Computed values

slab model of the orthorhombic Pca21 HfO2 (011) surface (free-standing, 4 cation layers), polar axis c, with 1 × (OH⁻ added on the positive face and H⁺ added on the negative face) per 37 Å² cell; r²SCAN+rVV10 (remark: not checked against measurements); polar displacement in the film's middle as a share of the bulk's (along the bulk's direction): 95 %; polar displacement of the cations relative to the anions in the film's middle (in-plane magnitude): 0.226 Å; polar displacement of the cations relative to the anions in the film's middle (toward the positive face): 0.161 Å
slab model of the orthorhombic Pca21 ZrO2 (101) surface (free-standing, 8 cation layers), polar axis c, at +1.5% biaxial strain, bare; r²SCAN+rVV10 (remark: not checked against measurements; it may have no barrier to the lower form; only metastable); polar displacement in the film's middle as a share of the bulk's (along the bulk's direction): 43 %; polar displacement of the cations relative to the anions in the film's middle (in-plane magnitude): 0.122 Å; polar displacement of the cations relative to the anions in the film's middle (toward the positive face): 0.048 Å
slab model of the orthorhombic Pca21 Hf0.5Zr0.5O2 (110) surface (free-standing, 7 cation layers), polar axis c, Hf and Zr in alternate planes, bare; r²SCAN+rVV10 (remark: not checked against measurements); polar displacement in the film's middle as a share of the bulk's (along the bulk's direction): 100 %; polar displacement of the cations relative to the anions in the film's middle (in-plane magnitude): 0.289 Å; polar displacement of the cations relative to the anions in the film's middle (out-of-plane magnitude): 0.003 Å